According to r²SCAN, ZnCd3STe3 in P3m1 has a volume of 31.2 Å^3/atom. At the PET-MAD-S 1.6 (machine-learned potential) level, AgAuIn2Te8 in No. 2 (remark: doubtful: it relaxed to a cell whose proportions differ from the given one's by over 8%) shows a formation energy per atom of -0.15 eV per atom. At the GGA-PBEsol level, Ti3Cu in No. 221 ((110) plane strained biaxially by -0.5%) shows a calculated density of 5.737 g/cc, a mean NN distance of 2.756 Å, a minimum distance from Ti to its nearest neighbors of 2.756 Å and a distance from titanium to the furthest atom in its first coordination sphere of 2.791 Å. At the GGA-PBEsol level, CoAu3In3Sn in No. 25 (FM) shows a volume of 19.4 Å^3/atom. According to GGA-PBEsol, Cd3Zn3S2Te4 in No. 156 (remark: without LO-TO splitting) has a maximum zone-center phonon frequency (no LO-TO splitting) of 307 cm⁻¹. According to TASK, pyrochlore Bi2Sn2O7 has a median ħω of optical transitions of 7.602 eV. According to PET-OMat-S+D3(BJ) (machine-learned potential), ZrTi2Pt3Si3 in No. 156 ((0001) plane strained biaxially by +1%) has a strain energy of 3.304 meV per atom and a direction-averaged in-plane stress σip (positive for tension) of 3.012 GPa. At the rVV10 level, Sb2Se2Te in No. 166 (under uniaxial strain of -1% in the [0001] direction) shows a strain energy of 0.333 meV per atom and a uniaxial normal stress (compression negative) of -0.364 GPa.